Simulation summary

compound  symmetry  system  functional  remark  result
tin selenide SnSe  -  isolated sheet  HSE06  -  calculated band-gap energy 1.2 eV
GeGa2Te4  R3m  -0.8% biaxial strain in the (0001) plane  LDA  -  cell volume per atom 26 A^3/atom
Tl2SbBi  P4/mmm  +1% uniaxial strain along [001]  LDA  -  calculated band-gap energy 0.0 eV
HfW2N3  P-3m1  -  PBEsol  -  DOS within ~0.2 eV of EF 0.421 states/eV per atom
ordered AlP0.5As0.25Sb0.25  #25  (010) biaxial strain, ε = -3%  GFN1-xTB (tight binding)  without LO-TO splitting  highest optical phonon frequency at Γ 434 1/cm
Sb2AlP2As  Cm  on the lattice of Sb2GaP2As  PBE+D3(BJ)  -  mean distance to the closest neighbouring atom 2.475 Å; mean distance between the aluminum site and the 4 closest atoms 2.381 Å
ZrSe3  P21/m  +2% uniaxial strain along [010], other dimensions held  PBE+D3(BJ)  -  E(ε) − E(0) 3.048 meV atom⁻¹; σ (uniaxial, tension positive) 2.361 GPa
cobalt tungsten rhenium oxide Co2WReO8  #3  -  PBE  -  DOS within ~0.4 eV of EF 0.498 states/eV per atom; spin polarisation of the electronic states near the Fermi level -95.29 %; largest single-site spin moment (m_max) 2.386 μ_B